DFT results

crystal; system; method; remark; result
Ga3≡N• dangling bond near the SiO2/polar GaN interfaces; 0.9 Å into the GaN from interface 2, the N face, (000-1), of GaN against SiO2, total charge +1, reaction: N-H + H on an anion → bare N + H2; DFT-r2SCAN; "one path at one site in one model; more than one step, with one saddle converged; the reactants have a lower arrangement; a lower spin state wasn't relaxed; not checked against measurements"; forward reaction barrier 5.16 eV
Si dangling bond (Si₂O back-bonds) near the interface of SiO2 with Si0.75Ge0.25(001) strained to the Si lattice; 0.7 Å into the Si0.75Ge0.25 from interface 2, total charge 0, reaction: Si-H → bare Si + H on a nearby anion; HISS; "one path at one site in one model; the same calculation in HSE06 missed its lab check"; "forward reaction barrier 3.50 eV; reverse barrier 0.75 eV; energy of reaction (final minus initial state) 2.74 eV"
threefold-coordinated Si atom bonded to two Si and one O, close to the interface of HfO2/SiO2 on Si(001); 0.5 Å into the Si from interface 4, the lower (001) face of Si against SiO2, total charge 0, reaction: Si• + H2O → Si-OH + H; LC-ωPBE; "one path at one site in one model; the molecule starts bonded to another atom; the released atom ends up bonded, not free; not checked against measurements"; "forward reaction barrier 1.63 eV; energy of reaction (final minus initial state) -0.22 eV"
an O vacancy near the interface of SiO2 on Si(001) (model 2); 1.4 Å into the Si from interface 1, total charge 0, reaction: Si-Si + HF → Si-F + H-Si; r²SCAN+rVV10; "one path at one site in one model; may include a change elsewhere in the stack; not checked against measurements"; "forward reaction barrier 1.49 eV; reverse barrier 1.91 eV; energy of reaction (final minus initial state) -0.43 eV"
As DB with one Al, one Ga and one In back bond near the Al2O3/As-terminated In0.5Ga0.5As(001) interface; 1.1 Å into the In0.5Ga0.5As from interface 1, the upper As-terminated (001) face of In0.5Ga0.5As against Al2O3, total charge 0, reaction: among the atoms of As• + HF, a step that breaks F-H and forms As-H; DFT-r2SCAN; "one path at one site in one model; a more direct path may be much lower; not checked against measurements"; "forward reaction barrier 0.04 eV; reverse barrier 0.76 eV"
threefold-coordinated Si with back bonds to one Ge, one O and one Si near the interface of HfO2/SiO2 on Si-strained Si0.75Ge0.25(001); 0.6 Å into the Si0.75Ge0.25 from interface 1, the upper (001) face of Si0.75Ge0.25 against SiO2, total charge 0, reaction: Si-H + HCl → Si-Cl + H2; r²SCAN+rVV10; "one path at one site in one model; an end point may not be fully relaxed; not checked against measurements"; "forward reaction barrier 2.61 eV; reverse barrier 2.17 eV; energy of reaction (final minus initial state) 0.44 eV"
defect-free Zn-O bonding site near the interface of an a-SiO2 film on a-InGaZnO4 (model 2); 0.1 Å into the amorphous SiO2 from interface 1, total charge 0, reaction: Zn-O + HF → Zn-F + H-O; HISS; "one path at one site in one model; an end point may not be fully relaxed; may include a change elsewhere in the stack; not checked against measurements"; "forward reaction barrier 0.61 eV; reverse barrier 1.07 eV; energy of reaction (final minus initial state) -0.46 eV"
regular Si-O bond near the interface of orthorhombic Hf0.5Zr0.5O2(100) on amorphous SiO2; 0.6 Å into the amorphous SiO2 from interface 1, total charge 0, reaction: among the atoms of Si-O + H2O, a step that breaks Hf-O, Hf-O and O-H and forms Hf-O and O-H; RPBE; "one path at one site in one model; a more direct path may be much lower; not checked against measurements"; "forward reaction barrier 1.98 eV; reverse barrier 0.43 eV"
near-interfacial V_O in an amorphous HfO2/Al2O3 bilayer, both layers amorphous; 1.9 Å into the amorphous Al2O3 from interface 1, total charge 0, reaction: the O vacancy + H2 → 2 H on its cations; r²SCAN+rVV10; "one path at one site in one model; not checked against measurements"; "forward reaction barrier 0.79 eV; reverse barrier 2.03 eV; energy of reaction (final minus initial state) -1.24 eV"
an O vacancy near the interface of amorphous HfO2 on amorphous InGaZnO4; 0.7 Å into the amorphous HfO2 from interface 2, total charge +1, reaction: H in the O vacancy → the vacancy + H on a nearby anion; HISS; "one path at one site in one model; not checked against measurements"; "forward reaction barrier 2.09 eV; reverse barrier 0.56 eV; energy of reaction (final minus initial state) 1.52 eV"
normal As–As bond in the vicinity of the GaAs(001)/Al2O3 interface (GaAs with As termination); 1.0 Å into the GaAs from interface 1, the upper As-terminated (001) face of GaAs against Al2O3, total charge 0, reaction: As-As + H2O → As-OH + H-As; DFT-HSE06; "one path at one site in one model; an end point may not be fully relaxed; not checked against measurements"; "forward reaction barrier 1.91 eV; reverse barrier 0.58 eV; energy of reaction (final minus initial state) 1.33 eV"
dangling bond of Si3≡Si• type near the Si(001)/HfO2 interface; 0.6 Å into the Si from interface 1, the upper (001) face of Si against HfO2, total charge 0, reaction: Si• + H2O → Si-OH + H; RPBE; "one path at one site in one model; the released atom ends up bonded, not free; an end point may not be fully relaxed; more than one step, with one saddle converged; not checked against measurements"; "forward reaction barrier 1.30 eV; reverse barrier 1.23 eV"
host In-O bond close to the interface of an amorphous Al2O3 film on amorphous InGaZnO4; 3.3 Å into the amorphous InGaZnO4 from interface 2, total charge 0, reaction: In-O + H2O → In-OH + H-O; RPBE; "one path at one site in one model; may include a change elsewhere in the stack; not checked against measurements"; forward reaction barrier 0.61 eV
three-coordinated Si defect (2 × N, 1 × O neighbors) near the interface of Si(001) with Si4O5N2; 1.9 Å into the amorphous Si4O5N2 from interface 1, total charge 0, reaction: Si• + H2O → Si-OH + H; LC-ωPBE; "one path at one site in one model; an end point may not be fully relaxed; more than one step, with one saddle converged; the path dips below its start; not checked against measurements"; forward reaction barrier 0.85 eV
N vacancy near the interface of Si3N4 on the polar faces of GaN; 3.9 Å into the GaN from interface 1, the Ga face, (0001), of GaN against Si3N4, total charge +2, reaction: H in the N vacancy → the vacancy + H on a nearby anion; DFT-HSE06; "one path at one site in one model; a higher saddle may be missing; not checked against measurements"; forward reaction barrier 2.27 eV
vacant O site near the interface of (001)-oriented monoclinic HfO2 on amorphous SiO2; 2.5 Å into the monoclinic HfO2 from interface 1, total charge +1, reaction: H in the O vacancy → the vacancy + H on a nearby anion; HISS; "one path at one site in one model; not checked against measurements"; "forward reaction barrier 3.26 eV; reverse barrier 0.98 eV; energy of reaction (final minus initial state) 2.28 eV"